ordered Sr0.5Ca0.5Ag2O2 in C2 by r2SCAN+rVV10 => electron effective mass 0.95 m_e
Sr3ReH7 in P63/mmc, -1.5% uniaxial strain parallel to [0001] by PBEsol => electron effective mass 0.93 m_e
ordered WSe1.25Te0.75 in P3m1, -0.5% uniaxial strain parallel to [1-100] by LDA (remark: doubtful) => electron effective mass 0.44 m_e
TiPtS4 in P2/m, with the lattice vectors of ZrPtS4 by r²SCAN (remark: doubtful) => electron effective mass 1.34 m_e
As3N5 in Imm2 by PBEsol+D3(BJ) => electron effective mass 0.27 m_e
ordered Sc0.25Ga0.5Al0.25N in P-42m, under biaxial strain of +1% in the (001) plane by PBE => electron effective mass 0.28 m_e
ordered In0.2Ga0.2Al0.6P in Imm2, with the lattice vectors of InGaAl3As5 by revPBE+D3(BJ) => electron effective mass 0.12 m_e
PbCdSSe in R3m, external pressure of 2 GPa by revPBE+D3(BJ) => electron effective mass 0.21 m_e
ordered PbZr0.5Ti0.5O3 in P4/mmm by r²SCAN (remark: doubtful) => electron effective mass 0.84 m_e
cubic perovskite CsGeI3 by SCAN => electron effective mass 0.09 m_e
Li2CO3 in P63/m by PBE => electron effective mass 1.25 m_e
Sr3BAsO3 in P63/mmc, with the lattice vectors of Ba3BAsO3 by r2SCAN+D3(BJ)-ATM => electron effective mass 0.25 m_e